1. FrCuS3 (C2/c): r2SCAN+rVV10 shifted to the HSE06 gap calculated onset above band gap 0.28 eV, onset of direct absorption at 10 per μm 2.73 eV, direct absorption at 589 nm 0.00 per μm, efficiency of an ideal solar cell 0.5 μm thick by direct absorption 15.8 %
2. Sr2AcTaN4 (Pmn21): r2SCAN shifted to the HSE06 gap calculated onset above band gap 0.69 eV, onset of direct absorption at 10 per μm 3.56 eV, direct absorption at 589 nm 0.00 per μm, efficiency of an ideal solar cell 0.5 μm thick by direct absorption 3.3 %